First-principles data

optPBE-vdW gives Pd4Co3Fe2 (C2/m) a net magnetization of 1.35 μ_B/atom.

DFT-r2SCAN predicts that Mo2Co4NbTa (P-4m2) (at the lattice parameters of TaNbW4Mo2) has a net magnetization of 1.22 μ_B/atom.

DFT-r2SCAN predicts that Co3Ir3WTa (Amm2) (under an applied pressure of 20 GPa) has a net magnetization of 0.31 μ_B/atom.

PBEsol+SOC predicts that PtFe2 (P-3m1) has a net magnetization of 2.00 μ_B/atom.

DFT-HSE06 predicts that Ni2NpGe2 (P4/mmm) (+1.5% axial strain along [001] at fixed cross-section) has a net magnetization of 0.00 μ_B/atom.

DFT-r2SCAN gives Co8RhIr (P3m1) a net magnetization of 1.52 μ_B/atom.

DFT-PBEsol predicts that Co4Ru4Si3Ge (Pm) has a net magnetization of 0.03 μ_B/atom.

SOGGA gives MoReSnS6 (P3m1) a net magnetization of 0.08 μ_B/atom.

mBEEF gives CuNaPS4 (I-4) a net magnetization of 0.14 μ_B/atom.

DFT-PBEsol gives Mn6ZrGe6 (P6/mmm) (parallel spin alignment) a net magnetization of 0.89 μ_B/atom.

PBEsol+SOC predicts that Cd4MnSe4Te (I-4) has a net magnetization of 0.50 μ_B/atom.

rev-vdW-DF2+SOC predicts that MnS2 (Fmm2) has a net magnetization of 0.34 μ_B/atom.

DFT-PBEsol predicts that RhFeNd2O6 (P4/mmm) has a net magnetization of 0.98 μ_B/atom.

DFT-PBEsol predicts that Ni4Pt2FeMn (Pmm2) (-0.8% isotropic strain within the (001) plane) has a net magnetization of 1.20 μ_B/atom.

PBEsol+SOC gives EuCsTe2 (P6_3/mmc) (-2.4% uniaxial deformation along [0001]) a net magnetization of 1.54 μ_B/atom.

DFT-PBEsol gives FeNi8Au2 (C2/m) a net magnetization of 0.66 μ_B/atom.

vdW-DF gives LiCo2Si (Fm-3m) (at the lattice parameters of Co2FeSi) a net magnetization of 0.00 μ_B/atom.

r2SCAN+rVV10 predicts that InNi3 (P6_3/mmc) has a net magnetization of 0.21 μ_B/atom.

LDA (VWN) predicts that Ni9PtFe2 (P4/mmm) has a net magnetization of 0.93 μ_B/atom.

MS1 gives half-Heusler NiErSb a net magnetization of 1.00 μ_B/atom.

DFT (LDA) predicts that InMn (P4/mmm) has a net magnetization of 1.65 μ_B/atom.

DFT-PBEsol predicts that gamma-MnS (P63mc) (at 0.5 GPa) (remark: not the ground state) has a net magnetization of 2.43 μ_B/atom.

DFT-HSE06 gives FeIr3 (Pm-3m) (on the lattice of UIr3) a net magnetization of 1.24 μ_B/atom.

DFT-r2SCAN predicts that Co4Ga3Ge (R-3m) (on the lattice of Co4Ga3Sn) has a net magnetization of 0.34 μ_B/atom.

SOGGA11 predicts that Co4Ta (I4/m) (remark: doubtful: it relaxed to a cell whose proportions differ from the given one's by over 8%) has a net magnetization of 0.79 μ_B/atom.

DFT-r2SCAN predicts that Ni2Pd9S (P4/mmm) (remark: doubtful) has a net magnetization of 0.41 μ_B/atom.

DFT (LDA) predicts that Fe4Co4PtNi (Amm2) (at 15 GPa) has a net magnetization of 1.33 μ_B/atom.

HSE06+D3(BJ) predicts that C10H24Cu2N4O8 (P-1) (remark: not the ground state) has a net magnetization of 0.04 μ_B/atom.

DFT (LDA) gives Cu2AgScF8 (I-4) (+3.6% isotropic strain within the (001) plane) (remark: doubtful) a net magnetization of 0.00 μ_B/atom.

vdW-DF-C09 gives V2Zr3S3Se7 (P3m1) a net magnetization of 0.15 μ_B/atom.

PBEsol+SOC gives BiCr2Te6 (P-31m) (FM state) a net magnetization of 0.51 μ_B/atom.

DFT-r2SCAN predicts that a two-dimensional (2D) nanosheet of VCl3 (at the lattice parameters of TiCl3) has a net magnetization of 0.50 μ_B/atom.